We ran HISS on τ-MnAl (P4/mmm) (-0.5% uniaxial strain along [100]) (remark: doubtful) and found that its volume per atom is 16.3 A^3/atom. We ran HSE06 on orthorhombic AlGa₃C₂O₂ (Fmm2, no. 42) and found that its average nearest-neighbor distance around Ga (CN = 4) is 2.005 Å. We ran r2SCAN on cubic Nb₆AlSn (Pm-3, no. 200) and found that its calculated band gap is 0.00 eV. We ran SevenNet-0 (machine-learned potential) on Mg3Te2Se (Immm) and found that its G_Hill is 26.88 GPa, its Hill Young's modulus EH is 69.20 GPa, its Poisson's ratio (Voigt–Reuss–Hill average) is 0.287, its longitudinal sound velocity vl (polycrystalline) is 4.446 km s⁻¹, its aggregate shear-wave velocity VS is 2.429 km s⁻¹ and its θD from elastic constants is 276.8 K.